rev-vdW-DF2 predicts that an ordered monolayer of C6H6O (R-OH → RO* + ½ H2, R = phenyl) on adsorbate-free Ir(111) surface (grafting density 3.93 molecules/nm², 2 per simulation cell) (remark: not checked against measurements) has a substrate work function before coating of 5.80 eV.